Sn₃Pd₂La₃ (space group Cmcm) was studied in r2SCAN, where its intermediate-to-maximum principal plasma frequency ratio equals 0.82, its solar absorptance αs (flat surface) equals 51 %, its visible light transmittance of a film 10 nm thick equals 28 %, its negative of the ratio of the real to the imaginary part of the permittivity at 800 nm equals 0.00, its R(800 nm) equals 49 % and its reflectance contrast between polarisations at 800 nm equals 10 points.
Within r2SCAN, Zr₃Si (space group P4₂/n) is found to have an intermediate-to-maximum principal plasma frequency ratio of 0.80, a solar absorptance αs (flat surface) of 42 %, a visible light transmittance of a film 10 nm thick of 25.5 %, a negative of the ratio of the real to the imaginary part of the permittivity at 555 nm of 0.13, a R(555 nm) of 53 % and a reflectance contrast between polarisations at 555 nm of 2 points.
Within r2SCAN, ordered Hf₀.₅Ti₂.₅C₂ (space group Cm) is found to have an intermediate-to-maximum principal plasma frequency ratio of 0.96, a solar absorptance αs (flat surface) of 51 %, a visible light transmittance of a film 10 nm thick of 32 %, a negative of the ratio of the real to the imaginary part of the permittivity at 633 nm of 0.00, a R(633 nm) of 46 % and a reflectance contrast between polarisations at 633 nm of 7 points.
Within r2SCAN+rVV10, Th₇Te₁₂ (space group P-6) is found to have an intermediate-to-maximum principal plasma frequency ratio of 0.41, a solar absorptance αs (flat surface) of 64 %, a visible light transmittance of a film 200 nm thick of 1 %, a negative of the ratio of the real to the imaginary part of the permittivity at 555 nm of 0.00, a R(555 nm) of 36 % and a reflectance contrast between polarisations at 555 nm of 0 points.